Simulation summary

## tetragonal MoZn$_{4}$Zr$_{5}$ (P4/mmm)
DFT-r2SCAN results
crystallographic density D$_{x}$: 7.29 g cm⁻³
energy above the convex hull of competing phases: 10 meV/atom
cohesive energy of the solid: 4.27 eV per atom
DOS(E$_{F}$): 0.54 per eV per atom

## sphalerite SeZn
r2SCAN+rVV10 results
crystallographic density D$_{x}$: 5.34 g cm⁻³
energy above the convex hull of competing phases: -494 meV/atom
cohesive energy of the solid: 3.02 eV per atom
experiment: density = 5.266 g/cm³, cohesive energy = 2.58 eV per atom (printed per chemical bond, four bonds per atom pair)

## tetragonal Al$_{3}$Co$_{4}$Ta (I4/mmm)
DFT-r2SCAN results
crystallographic density D$_{x}$: 8.47 g cm⁻³
energy above the convex hull of competing phases: 26 meV/atom
cohesive energy of the solid: 5.20 eV per atom
DOS(E$_{F}$): 0.25 per eV per atom

## TaBO4 (I41/amd)
DFT-r2SCAN results
crystallographic density D$_{x}$: 8.00 g cm⁻³
energy above the convex hull of competing phases: -64 meV/atom
cohesive energy of the solid: 7.14 eV per atom
experiment: density = 7.86 g/cm³ (behierite)

## InGaN2 (I-42d)
DFT-r2SCAN results
crystallographic density D$_{x}$: 6.62 g cm⁻³
energy above the convex hull of competing phases: 33 meV/atom
cohesive energy of the solid: 4.05 eV per atom

## antiperovskite Sc3InN (Pm-3m)
DFT-r2SCAN results
crystallographic density D$_{x}$: 4.95 g cm⁻³
energy above the convex hull of competing phases: -113 meV/atom
cohesive energy of the solid: 5.13 eV per atom
DOS(E$_{F}$): 0.47 per eV per atom

## β-O$_{4}$SiSr$_{2}$
DFT-r2SCAN results
crystallographic density D$_{x}$: 4.54 g cm⁻³
energy above the convex hull of competing phases: -59 meV/atom
cohesive energy of the solid: 6.10 eV per atom
experiment: O4SiSr2 (orthorhombic, Pnma): density = 4.506 g/cm³

## TlInS2 (R-3m)
DFT-r2SCAN results
crystallographic density D$_{x}$: 6.56 g cm⁻³
energy above the convex hull of competing phases: -18 meV/atom
cohesive energy of the solid: 3.30 eV per atom

## pyrite-type MgO$_{2}$
DFT-r2SCAN results
crystallographic density D$_{x}$: 3.31 g cm⁻³
energy above the convex hull of competing phases: 121 meV/atom
cohesive energy of the solid: 4.33 eV per atom
experiment: density = 3.3 g/cm³, cohesive energy = 303.6 kcal/mol (single crystal, atomization enthalpy at 298.15 K)

## tetragonal Ir$_{5}$Rh$_{4}$ (I4/mmm)
DFT-r2SCAN results
crystallographic density D$_{x}$: 18.13 g cm⁻³
energy above the convex hull of competing phases: -1 meV/atom
cohesive energy of the solid: 6.40 eV per atom
DOS(E$_{F}$): 0.94 per eV per atom

## tetragonal Li$_{2}$ScZn$_{4}$ (I4/mmm)
DFT-r2SCAN results
crystallographic density D$_{x}$: 4.98 g cm⁻³
energy above the convex hull of competing phases: 31 meV/atom
cohesive energy of the solid: 2.13 eV per atom
DOS(E$_{F}$): 0.36 per eV per atom

## trigonal CuSb$_{3}$Sn$_{2}$ (P3m1)
DFT-r2SCAN results
crystallographic density D$_{x}$: 6.59 g cm⁻³
energy above the convex hull of competing phases: 112 meV/atom
cohesive energy of the solid: 2.91 eV per atom
DOS(E$_{F}$): 0.47 per eV per atom

## rhombohedral GeSc$_{5}$Te$_{4}$ (R$\bar{3}$m)
r2SCAN+rVV10 results
crystallographic density D$_{x}$: 5.51 g cm⁻³
energy above the convex hull of competing phases: 54 meV/atom
cohesive energy of the solid: 4.77 eV per atom
DOS(E$_{F}$): 0.57 per eV per atom

## HfTaSe4 (C2/m)
r2SCAN+rVV10 results
crystallographic density D$_{x}$: 7.96 g cm⁻³
energy above the convex hull of competing phases: 44 meV/atom
cohesive energy of the solid: 5.50 eV per atom
DOS(E$_{F}$): 0.34 per eV per atom

## orthorhombic Mg$_{2}$O$_{3}$Sc (Immm)
DFT-r2SCAN results
crystallographic density D$_{x}$: 3.89 g cm⁻³
energy above the convex hull of competing phases: 222 meV/atom
cohesive energy of the solid: 5.53 eV per atom
DOS(E$_{F}$): 0.18 per eV per atom

## AlB2-type B$_{2}$Mn
DFT-r2SCAN results
crystallographic density D$_{x}$: 5.38 g cm⁻³
energy above the convex hull of competing phases: 3 meV/atom
cohesive energy of the solid: 5.54 eV per atom
DOS(E$_{F}$): 0.08 per eV per atom
experiment: density = 5.3 g/cm³ (hexagonal, 298 K)

## orthorhombic Pd$_{3}$Sc$_{2}$ (Cmcm)
DFT-r2SCAN results
crystallographic density D$_{x}$: 7.94 g cm⁻³
energy above the convex hull of competing phases: 32 meV/atom
cohesive energy of the solid: 4.96 eV per atom
DOS(E$_{F}$): 0.52 per eV per atom

## tetragonal GeTh$_{2}$ (I4/mcm)
DFT-r2SCAN results
crystallographic density D$_{x}$: 10.61 g cm⁻³
energy above the convex hull of competing phases: -13 meV/atom
cohesive energy of the solid: 5.88 eV per atom
DOS(E$_{F}$): 0.60 per eV per atom

## tetragonal GeZr$_{2}$ (I4/mcm)
DFT-r2SCAN results
crystallographic density D$_{x}$: 7.05 g cm⁻³
energy above the convex hull of competing phases: -25 meV/atom
cohesive energy of the solid: 5.89 eV per atom
DOS(E$_{F}$): 0.46 per eV per atom

## monoclinic HfSe$_{6}$Ta$_{2}$ (C2/m)
r2SCAN+rVV10 results
crystallographic density D$_{x}$: 8.12 g cm⁻³
energy above the convex hull of competing phases: 41 meV/atom
cohesive energy of the solid: 5.50 eV per atom
DOS(E$_{F}$): 0.51 per eV per atom

## hexagonal Se$_{3}$TeY$_{4}$ (P6$_{3}$/mmc)
DFT-r2SCAN results
crystallographic density D$_{x}$: 5.93 g cm⁻³
energy above the convex hull of competing phases: 6 meV/atom
cohesive energy of the solid: 5.20 eV per atom
DOS(E$_{F}$): 0.38 per eV per atom

## monoclinic Mg$_{2}$NSb$_{3}$Sn$_{2}$ (C2)
DFT-r2SCAN results
crystallographic density D$_{x}$: 4.99 g cm⁻³
energy above the convex hull of competing phases: 178 meV/atom
cohesive energy of the solid: 2.98 eV per atom

## Ni3Si (Pm-3m)
DFT-r2SCAN results
crystallographic density D$_{x}$: 8.15 g cm⁻³
energy above the convex hull of competing phases: -19 meV/atom
cohesive energy of the solid: 5.09 eV per atom
DOS(E$_{F}$): 0.51 per eV per atom
experiment: density = 7.91 g/cm³ (X-ray)

## Sc4Tl2O (I4/mmm)
DFT-r2SCAN results
crystallographic density D$_{x}$: 7.05 g cm⁻³
energy above the convex hull of competing phases: 5 meV/atom
cohesive energy of the solid: 4.51 eV per atom
DOS(E$_{F}$): 0.18 per eV per atom

## tetragonal Rh$_{2}$Si$_{2}$Y (I4/mmm)
DFT-r2SCAN results
crystallographic density D$_{x}$: 7.17 g cm⁻³
energy above the convex hull of competing phases: -101 meV/atom
cohesive energy of the solid: 6.06 eV per atom
DOS(E$_{F}$): 0.44 per eV per atom

## orthorhombic Be$_{2}$MgTe$_{3}$ (Cmc2$_{1}$)
DFT-r2SCAN results
crystallographic density D$_{x}$: 4.53 g cm⁻³
energy above the convex hull of competing phases: 34 meV/atom
cohesive energy of the solid: 3.32 eV per atom

## CGaTi$_{2}$ MAX phase (P6$_{3}$/mmc)
DFT-r2SCAN results
crystallographic density D$_{x}$: 5.41 g cm⁻³
energy above the convex hull of competing phases: -18 meV/atom
cohesive energy of the solid: 5.80 eV per atom
DOS(E$_{F}$): 0.31 per eV per atom

## orthorhombic Ag$_{2}$MgSr (Pnma)
DFT-r2SCAN results
crystallographic density D$_{x}$: 5.34 g cm⁻³
energy above the convex hull of competing phases: 34 meV/atom
cohesive energy of the solid: 2.53 eV per atom
DOS(E$_{F}$): 0.43 per eV per atom

## tetragonal Zr2Ge2SbTe (P4mm, no. 99)
r2SCAN+rVV10 results
crystallographic density D$_{x}$: 7.52 g cm⁻³
energy above the convex hull of competing phases: 14 meV/atom
cohesive energy of the solid: 5.02 eV per atom
DOS(E$_{F}$): 0.28 per eV per atom

## Sc2FeSi2 (C2/m)
DFT-r2SCAN results
crystallographic density D$_{x}$: 4.07 g cm⁻³
energy above the convex hull of competing phases: -6 meV/atom
DOS(E$_{F}$): 0.39 per eV per atom

## α-WB (I41/amd)
DFT-r2SCAN results
crystallographic density D$_{x}$: 15.63 g cm⁻³
energy above the convex hull of competing phases: -62 meV/atom
cohesive energy of the solid: 7.46 eV per atom
DOS(E$_{F}$): 0.28 per eV per atom
experiment: density = 16 g/cm³ (tetragonal, X-ray density), cohesive energy = 7.73 eV per atom (tetragonal, atomization energy from thermochemical data at 298 K)

## cubic C$_{4}$Ta$_{3}$Zr (Pm$\bar{3}$m)
DFT-r2SCAN results
crystallographic density D$_{x}$: 12.29 g cm⁻³
energy above the convex hull of competing phases: 25 meV/atom
cohesive energy of the solid: 8.27 eV per atom
DOS(E$_{F}$): 0.28 per eV per atom